Simulation summary

CoCuGaSb (No. 26), (001)-plane biaxial strain: +2%, cell clamped out of plane by PW91 -> density of states N(E) averaged over approximately EF ± 0.2 eV 0.372 states/eV per atom
ZrRuC (P-62m) by BLYP -> density of states N(E) averaged over approximately EF ± 0.2 eV 0.491 states/eV per atom
HfZrCu2Si4 (P4mm), -1% biaxial strain in the (001) plane by DFT-PBEsol -> density of states N(E) averaged over approximately EF ± 0.2 eV 0.383 states/eV per atom
Ni4FeRu3 (R-3m) by RPBE -> density of states N(E) averaged over approximately EF ± 0.2 eV 1.437 states/eV per atom, spin polarization near the Fermi level -19.62 %, max. atomic spin moment ms 2.707 Bohr magnetons
Cd2LaTaN4 (No. 119), under an applied pressure of 6 GPa by DFT-PBEsol -> density of states N(E) averaged over approximately EF ± 0.2 eV 0.069 states/eV per atom
ZrTa2W2Cr (C2/m) by DFT-PBE -> density of states N(E) averaged over approximately EF ± 0.2 eV 0.505 states/eV per atom
ScRuGa2 (No. 225) by DFT-PBEsol -> density of states N(E) averaged over approximately EF ± 0.2 eV 0.420 states/eV per atom, mean magnitude of the group velocity on the Fermi surface 5.440 10⁵ m/s
LaPdInO4 (No. 107) by DFT-r2SCAN (remark: doubtful) -> density of states N(E) averaged over approximately EF ± 0.2 eV 0.057 states/eV per atom